First-principles data

With DFT (LDA), we obtain for ordered NiGe$_{0.5}$Si$_{0.5}$(100) (space group #31) (10.1 Å film) an average DOS within approximately ±0.2 eV of the Fermi level of 0.381 states/eV per atom. With DFT-r2SCAN, we obtain for MgIn$_{3}$ (space group #139) an average DOS within approximately ±0.4 eV of the Fermi level of 0.419 states/eV per atom. Calculations on a 2D form of orthorhombic GeS (1 layer) with DFT (LDA) yield a heat of formation of -0.24 eV per atom. Calculations on a 2D form of GaS (space group #166) (3 layers) with vdW-DF-C09 yield an electron affinity of 3.77 eV. Calculations on Si-site Sb (Sb$_\text{Si}$) (9-fold site) in Ta$_{5}$Si$_{3}$ (space group #69) (1 in 12) with DFT-PBEsol yield an average DOS within approximately ±0.4 eV of the Fermi level of 0.396 states/eV per atom. With MACE-MPA-0 (machine-learned potential), we obtain for TiCrH(110) (space group #38) (8.7 Å film) a surface energy σ of 1.83 J/m². Calculations on MgWO$_{4}$(110) (space group #141) (7.1 Å film) with SCAN (remark: doubtful: it includes the strain energy of another functional's geometry) yield a surface energy σ of 0.78 J/m². Calculations on Tl$_{2}$AlInSe$_{4}$ (space group #121) with PW91 yield an electron effective mass m* of 0.34 m₀. Calculations on LiAuAsCl(010) (space group #59) (14.3 Å film) with PBE+D3(BJ) yield an average DOS within approximately ±0.2 eV of the Fermi level of 0.158 states/eV per atom. With DFT-r2SCAN, we obtain for the (100) surface of TaMoC2 (space group Imm2) (5.9 Å film) (remark: doubtful: it includes the strain energy of another functional's geometry) a surface energy σ of 3.02 J/m². With DFT-PBEsol, we obtain for GaAl$_{2}$P$_{2}$As (space group #156) an atomic volume of 21.1 Å3/atom. With DFT-PBEsol, we obtain for a sheet of 1T-TiSe2 (space group P-3m1) (3 layers) a workfunction of 5.41 eV. Calculations on LaY2LuO6 (space group P3m1) with RPBE (remark: doubtful: it includes the strain energy of another functional's geometry) yield a heat of formation of -3.33 eV per atom. Calculations on a 2D form of ordered GaSe$_{0.5}$S$_{0.5}$ (space group #156) (1 layer) with r2SCAN+D4 (remark: doubtful) yield an electron affinity of 3.75 eV. Calculations on the (010) surface of Ru5Pt (space group Pmmn) (6.4 Å film) with SevenNet-0 (machine-learned potential) yield a surface energy σ of 3.16 J/m². Calculations on orthorhombic FeS$_{2}$(001) (8.5 Å film) with DFT-PBE (remark: doubtful) yield a nearest-neighbor distance averaged over all atoms of 2.162 angstrom, a slab thickness between the outermost nuclei of 6.880 angstrom and a closest atom–atom distance of 2.092 angstrom. Calculations on S-site As (As$_\text{S}$) (next to 3 Hf) in HfZrS$_{2}$Se$_{2}$ (space group #156) (1 in 8) with PET-OMat-S (machine-learned potential) (remark: doubtful: it includes the strain energy of another functional's geometry) yield an energy of substitution of 2.62 eV. With GW (G₀W₀@PBE), we obtain for TiSnSi$_{2}$O$_{8}$ (space group #6) a calculated band gap of 3.53 eV. With HSEsol, we obtain for ilmenite-type MgTiO$_{3}$ a calculated band gap of 5.21 eV. Experimentally, it has a band gap of 3.7 eV (geikielite). Calculations on ScTaO$_{4}$ (space group #88) with DFT-PBE yield an atomic volume of 11.2 Å3/atom. With DFT (LDA), we obtain for AlRhCo2 (space group Pmmm) an average DOS within approximately ±0.2 eV of the Fermi level of 1.454 states/eV per atom, a ⟨v$_{F}$⟩ of 2.059 10⁵ m/s and a maximum spin magnetic moment on a single atom of 0.001 μ_B. Calculations on TiNiS$_{2}$ (space group #44) with MACE-MPA-0 (machine-learned potential) yield an atomic volume of 14.9 Å3/atom. Calculations on a (010) slab of sinoite (Si$_{2}$N$_{2}$O) (11.0 Å film) with DFT-PBEsol yield an electron affinity of 3.51 eV. With HSE06@PBE, we obtain for Li$_{4}$Al$_{3}$GaO$_{8}$ (space group #1) a calculated band gap of 6.36 eV. With DFT-PBEsol, we obtain for Ag10P2S8I3Cl (space group Cm) a mean separation ⟨d⟩ between iodine and its 5 closest neighbors of 2.939 angstrom and a mean separation ⟨d⟩ between chlorine and its 5 closest neighbors of 2.899 angstrom. Calculations on a (001) film of SnSb (about 9 Å thick) with DFT-PBE yield an average DOS within approximately ±0.2 eV of the Fermi level of 0.673 states/eV per atom. Calculations on InSb(110) (18.4 Å film) with DFT-PBEsol yield a surface energy σ of 0.44 J/m². Calculations on the (010) surface of GeSi5 (space group Imm2) (5.8 Å film, hydrogen-capped) with DFT-r2SCAN (remark: doubtful: it includes the strain energy of another functional's geometry) yield a γ (relative to bulk and molecular H$_{2}$) of 0.147 J/m². With DFT-PBEsol, we obtain for a 2D form of In$_{5}$GaSe$_{6}$ a mean 2D Young's modulus of 52.73 N/m. Calculations on B1 PbSe(001) (6.2 Å film) with DFT-PBE yield an E$_{vac}$ − E$_{VBM}$ of 4.48 eV. Calculations on CoNiCu (space group I4mm) with EAM (force field) yield a lowest Γ-point phonon frequency excluding acoustic modes (imaginary reported as negative) of 165.8 cm⁻¹. Calculations on BeZn (space group #166) with SCAN yield an average DOS within approximately ±0.4 eV of the Fermi level of 0.170 states/eV per atom.